Simulation summary

SCAN gives BaAgAs [P63/mmc] (remark: doubtful: it includes the strain energy of another functional's geometry) a formation energy per atom of -0.92 eV atom⁻¹. BLYP predicts that TiSc₂N₃ [Immm] (remark: doubtful: it includes the strain energy of another functional's geometry) has a formation energy per atom of -2.11 eV atom⁻¹. PBE+D3(BJ) predicts that a freestanding sheet of WNbS₃Se [C2/m] (1 layer thick) has a formation energy per atom of -0.84 eV atom⁻¹. PBEsol gives La₂OS₂ [P2₁/c] a formation energy per atom of -2.75 eV atom⁻¹. optB88-vdW predicts that ordered GeS₀.₅Se₀.₅ [Pmn2₁] has a formation energy per atom of -0.38 eV atom⁻¹. PBEsol+D3(BJ) gives a freestanding sheet of BiSbSe₃ (remark: doubtful: it includes the strain energy of another functional's geometry) a formation energy per atom of -0.17 eV atom⁻¹. LDA gives Ga₃In₃As₄PSb [Pm] (remark: doubtful: it includes the strain energy of another functional's geometry) a formation energy per atom of -0.18 eV atom⁻¹. LDA gives silver hydrogen difluoride [R3̄m] (remark: doubtful: it includes the strain energy of another functional's geometry) a formation energy per atom of -1.36 eV atom⁻¹. PET-OMat-S (machine-learned potential) gives a freestanding sheet of FeCuCl₄ [C2/m] (1 layer thick) (remark: doubtful: it includes the strain energy of another functional's geometry) a formation energy per atom of -0.82 eV atom⁻¹. r2SCAN gives ordered AlP₀.₈As₀.₂ [I4̄] (remark: doubtful: it includes the strain energy of another functional's geometry) a formation energy per atom of -0.72 eV atom⁻¹. LDA gives a freestanding sheet of ordered Mg₀.₅Zn₀.₅Cl₂ [C2/m] (1 layer thick) (remark: doubtful: it includes the strain energy of another functional's geometry) a formation energy per atom of -1.70 eV atom⁻¹. r2SCAN predicts that ordered Sn₀.₂₅Si₀.₅Ge₀.₂₅O₂ [P1̄] has a formation energy per atom of -2.32 eV atom⁻¹. PET-OMat-S (machine-learned potential) gives a sheet of ZrSnSe4 [P2/m] (1 layer) (remark: doubtful: it includes the strain energy of another functional's geometry) a formation energy per atom of -0.80 eV atom⁻¹. SevenNet-l3i5 (machine-learned potential) predicts that ordered Sc₀.₇₅Ga₀.₂₅N [Pm3̄m] has a formation energy per atom of -1.45 eV atom⁻¹. r2SCAN predicts that ordered Sn₀.₅Ge₀.₅O₂ [Cmmm] (remark: doubtful: it includes the strain energy of another functional's geometry) has a formation energy per atom of -1.86 eV atom⁻¹. PET-OMAD-S (machine-learned potential) predicts that ordered Zn₀.₇₅Cd₀.₂₅Te₀.₂₅Se₀.₇₅ [R3m] has a formation energy per atom of -0.56 eV atom⁻¹. r2SCAN predicts that Zn₃Ga₂AlIn₃O₁₂ [Cm] (remark: doubtful: it includes the strain energy of another functional's geometry) has a formation energy per atom of -1.99 eV atom⁻¹. PBEsol gives Na₃BSeS₂ [C2/c] a formation energy per atom of -0.89 eV atom⁻¹. PBE predicts that a freestanding sheet of 2H-tantalum disulphide (1 layer thick) (remark: doubtful: it includes the strain energy of another functional's geometry) has a formation energy per atom of -1.08 eV atom⁻¹. PBE gives ordered Mg₀.₅Cd₀.₅Te [I4̄2d] (remark: doubtful: it includes the strain energy of another functional's geometry) a formation energy per atom of -0.66 eV atom⁻¹. LDA predicts that potassium metaplumbate [Cmcm] (remark: doubtful: it includes the strain energy of another functional's geometry) has a formation energy per atom of -1.50 eV atom⁻¹. PBE predicts that barium yttrium niobate [Fm3̄m] has a formation energy per atom of -3.10 eV atom⁻¹. MACE-MPA-0 (machine-learned potential) gives ordered HfSn₀.₅Si₀.₂₅Ge₀.₂₅O₄ [Pmmm] a formation energy per atom of -2.80 eV atom⁻¹. PBEsol+D3(BJ) predicts that orthorhombic tridymite (silicon(IV) oxide) [C222₁] (remark: doubtful: it includes the strain energy of another functional's geometry) has a formation energy per atom of -2.70 eV atom⁻¹. When SiO2 (alpha quartz, P3121) is measured, the formation enthalpy is -910.94 kJ/mol.